Simulation summary

## NiRuZnGe in Pmmm
r2SCAN results
Ge 4s electron count per atom (filled states): 1.4
occupied Ge 4s band centre relative to E_F: -10.28 eV
Ge 4p electron count per atom (filled states): 3.0
occupied Ge 4p band centre relative to E_F: -5.12 eV

## tetragonal CaLaIr4Si4 in P4/mmm
r2SCAN results
La 5d electron count per atom (filled states): 2.3
occupied La 5d band centre relative to E_F: -3.27 eV
La 4f electron count per atom (filled states): 0.2
occupied La 4f band centre relative to E_F: -2.47 eV
Ir 5d electron count per atom (filled states): 8.1
occupied Ir 5d band centre relative to E_F: -3.70 eV

## monoclinic K2Sc2SnO6 in C2/m
r2SCAN results
K 3p electron count per atom (filled states): 6.0
centre of gravity of the occupied K 3p states with respect to the top of the valence band: -11.88 eV
Sc 3d electron count per atom (filled states): 1.2
centre of gravity of the occupied Sc 3d states with respect to the top of the valence band: -1.97 eV
Sn 5s electron count per atom (filled states): 0.6
centre of gravity of the occupied Sn 5s states with respect to the top of the valence band: -5.53 eV

## tetragonal Cr2PaSbO8 in I-4m2
r2SCAN+U results
Cr 3d electron count per atom (filled states): 4.0
centre of gravity of the occupied Cr 3d states with respect to the top of the valence band: -4.14 eV
Pa 6d electron count per atom (filled states): 1.5
centre of gravity of the occupied Pa 6d states with respect to the top of the valence band: -5.36 eV
Pa 5f electron count per atom (filled states): 1.4
centre of gravity of the occupied Pa 5f states with respect to the top of the valence band: -3.74 eV

## KNpF8 in P4/nmm
r2SCAN results
K 3p electron count per atom (filled states): 6.0
centre of gravity of the occupied K 3p states with respect to the top of the valence band: -8.91 eV
Np 6d electron count per atom (filled states): 1.3
centre of gravity of the occupied Np 6d states with respect to the top of the valence band: -3.13 eV
Np 5f electron count per atom (filled states): 3.2
centre of gravity of the occupied Np 5f states with respect to the top of the valence band: -2.19 eV

## monoclinic NaLaTe2O6 in C2/c
r2SCAN results
La 5d electron count per atom (filled states): 1.1
centre of gravity of the occupied La 5d states with respect to the top of the valence band: -3.50 eV
La 4f electron count per atom (filled states): 0.2
centre of gravity of the occupied La 4f states with respect to the top of the valence band: -2.51 eV
Te 5s electron count per atom (filled states): 1.3
centre of gravity of the occupied Te 5s states with respect to the top of the valence band: -8.49 eV

## rhombohedral PdAlO2 in R-3m
r2SCAN results
Pd 4d electron count per atom (filled states): 8.9
occupied Pd 4d band centre relative to E_F: -2.59 eV
Al 3p electron count per atom (filled states): 0.7
occupied Al 3p band centre relative to E_F: -6.15 eV
O 2p electron count per atom (filled states): 5.1
occupied O 2p band centre relative to E_F: -5.29 eV

## monoclinic K2Li2PuS4 in C2/m
r2SCAN results
K 3p electron count per atom (filled states): 6.0
centre of gravity of the occupied K 3p states with respect to the top of the valence band: -13.23 eV
Pu 6d electron count per atom (filled states): 2.4
Pu 5f electron count per atom (filled states): 5.0
centre of gravity of the occupied Pu 5f states with respect to the top of the valence band: -1.10 eV
S 3p electron count per atom (filled states): 4.9

## RbPbTaS4 in P21/m
r2SCAN+rVV10 results
S 3p electron count per atom (filled states): 4.7
centre of gravity of the occupied S 3p states with respect to the top of the valence band: -1.72 eV

## monoclinic K2MoBr5Cl in C2
r2SCAN+U+rVV10 results
Cl 3p electron count per atom (filled states): 5.4
centre of gravity of the occupied Cl 3p states with respect to the top of the valence band: -2.35 eV

## La6MgAg5 in Immm
r2SCAN results
La 5d electron count per atom (filled states): 2.3
occupied La 5d band centre relative to E_F: -1.57 eV
La 4f electron count per atom (filled states): 0.1
occupied La 4f band centre relative to E_F: -1.33 eV
Ag 4d electron count per atom (filled states): 9.7
occupied Ag 4d band centre relative to E_F: -5.04 eV

## rhombohedral TiMoC2 in R3m
r2SCAN results
Ti 3d electron count per atom (filled states): 2.7
occupied Ti 3d band centre relative to E_F: -3.66 eV
Mo 4d electron count per atom (filled states): 4.9
C 2p electron count per atom (filled states): 3.3
occupied C 2p band centre relative to E_F: -3.90 eV

## tetragonal AuNpN in P4/nmm
r2SCAN results
Au 5d electron count per atom (filled states): 9.7
occupied Au 5d band centre relative to E_F: -4.02 eV
Np 6d electron count per atom (filled states): 1.9
occupied Np 6d band centre relative to E_F: -3.79 eV
Np 5f electron count per atom (filled states): 3.9
occupied Np 5f band centre relative to E_F: -1.18 eV

## La2Pd4Ga3Sn in P-4m2
r2SCAN results
La 5d electron count per atom (filled states): 2.0
occupied La 5d band centre relative to E_F: -2.46 eV
La 4f electron count per atom (filled states): 0.2
occupied La 4f band centre relative to E_F: -1.84 eV
Pd 4d electron count per atom (filled states): 9.3
occupied Pd 4d band centre relative to E_F: -3.45 eV

## monoclinic C9H9CrNO7 in Cc
r2SCAN+rVV10 results
N 2p electron count per atom (filled states): 4.0
centre of gravity of the occupied N 2p states with respect to the top of the valence band: -5.76 eV
H 1s electron count per atom (filled states): 0.6
centre of gravity of the occupied H 1s states with respect to the top of the valence band: -5.71 eV
Cr 3d electron count per atom (filled states): 5.4
centre of gravity of the occupied Cr 3d states with respect to the top of the valence band: -1.62 eV

## rhombohedral NaTlCl2 in R-3m
r2SCAN+rVV10 results
Tl 6s electron count per atom (filled states): 1.9
centre of gravity of the occupied Tl 6s states with respect to the top of the valence band: -3.27 eV
Tl 6p electron count per atom (filled states): 0.8
Cl 3p electron count per atom (filled states): 5.6
centre of gravity of the occupied Cl 3p states with respect to the top of the valence band: -1.87 eV